First-principles data

With r2SCAN+rVV10, we obtain for a free-standing (001) film of 6 cation layers cut from polar orthorhombic (Pca21) Hf0.5Zr0.5O2 (polar axis c, Hf and Zr in alternate planes, with 1 H2O taken up on each face per 26 Å² cell, faces named by its polarization as cut) (remark: not checked against measurements; the film left that phase as it relaxed, and what it became depends on the search) an interlayer spacing between cation layers 1 and 2 (numbered from the positively polarized surface) of 2.635 Å, an interlayer spacing between cation layers 2 and 3 (numbered from the positively polarized surface) of 2.649 Å, an interlayer spacing between cation layers 3 and 4 (numbered from the positively polarized surface) of 2.630 Å, an interlayer spacing between cation layers 4 and 5 (numbered from the positively polarized surface) of 2.650 Å and an interlayer spacing between cation layers 5 and 6 (numbered from the positively polarized surface) of 2.646 Å. Calculations on a free-standing (101) film of 8 cation layers cut from polar orthorhombic (Pca21) ZrO2 (polar axis c, with 3 NH3 taken up on each face per 37 Å² cell) with r2SCAN+rVV10 (remark: not checked against measurements; it may have no barrier to the lower form; only metastable) yield an interlayer spacing between cation layers 1 and 2 (numbered from the positively polarized surface) of 1.615 Å, an interlayer spacing between cation layers 2 and 3 (numbered from the positively polarized surface) of 2.058 Å, an interlayer spacing between cation layers 3 and 4 (numbered from the positively polarized surface) of 1.729 Å, an interlayer spacing between cation layers 4 and 5 (numbered from the positively polarized surface) of 1.865 Å, an interlayer spacing between cation layers 5 and 6 (numbered from the positively polarized surface) of 1.859 Å and an interlayer spacing between cation layers 6 and 7 (numbered from the positively polarized surface) of 1.915 Å. With r2SCAN+rVV10, we obtain for a freestanding (111)-oriented HfO2 thin film 3 cation layers thick, cut from the ferroelectric orthorhombic Pca2_1 phase (polar c axis, optimized in-plane lattice constants, as-cut surface areas used, unpassivated) (remark: not checked against measurements) an interlayer spacing between cation layers 1 and 2 (numbered from the positively polarized surface) of 3.014 Å and an interlayer spacing between cation layers 2 and 3 (numbered from the positively polarized surface) of 3.016 Å. With r2SCAN+rVV10, we obtain for an unsupported 6-cation-layer slab model of the brookite TiO2 (001) surface (reference cell for hkl: 9.2 × 5.4 × 5.1 Å, adsorbate loading per face: 1 NH3 per 50 Å²) (remark: not checked against measurements) a cation layer 1–2 spacing (surface layer = 1, avg. of both sides) of 2.525 Å, a cation layer 2–3 spacing (surface layer = 1, avg. of both sides) of 2.597 Å and a cation layer 3–4 spacing (surface layer = 1, avg. of both sides) of 2.550 Å.